Ag6Al (R-3, #148), neutral silver vacancy, 28-atom supercell by r2SCAN -> mean radial displacement of the defect's first coordination shell (positive outward) -0.041 Å, greatest distance moved by any host atom 0.146 Å
(11-20)-oriented La3P2S surface (P-3m1, #164), 10.5 Å thick film by optB86b-vdW -> density of states within about 0.2 eV of the Fermi energy 0.263 states/eV per atom
(0001)-oriented Mg2PtSn surface (P6_3/mmc, #194), 4.2 Å thick film by mTASK (remark: doubtful) -> density of states within about 0.2 eV of the Fermi energy 0.497 states/eV per atom
Mg3AgZn8 (P3m1, #156) by PBEsol -> density of states within about 0.4 eV of the Fermi energy 0.244 states/eV per atom
(11-20)-oriented Pt2PdGe4 surface (R-3m, #166), 9.9 Å thick film by HSE06 (remark: doubtful: it includes the strain energy of another functional's geometry) -> E_surf 1.0 J/m2
Ca2AsI (R-3m, #166), neutral calcium vacancy, 28-atom supercell by LDA -> total spin magnetic moment of the cell 2 μ_B, highest spin moment of any atom 0.197 μ_B
L12-ordered CoPt3, vanadium-for-cobalt substitution, 1 out of 8 by r2SCAN -> density of states within about 0.4 eV of the Fermi energy 0.796 states/eV per atom, degree of spin polarisation around E_F -10.70 %, total spin magnetic moment of the cell 21.43 μ_B, highest spin moment of any atom 2.297 μ_B
(101)-oriented K2MnCl4Br2 surface (I4/mmm, #139), 11.3 Å thick film by HSE06 -> E_surf 0.1 J/m2
(010)-oriented Ca2AuGe2 surface (C2/m, #12), 4.4 Å thick film by r2SCAN -> E_surf 1.0 J/m2
Ni2CuAl (I4/mmm, #139), lead-for-aluminum substitution, 1 out of 8 by HSE06 -> density of states within about 0.4 eV of the Fermi energy 0.246 states/eV per atom
RuIr (Cm, #8), neutral iridium vacancy (site 4 of 5), 30-atom supercell by r2SCAN -> density of states within about 0.4 eV of the Fermi energy 0.934 states/eV per atom
Ta5W4Pd (P4/mmm) by SG4 -> computed band gap 0.0 eV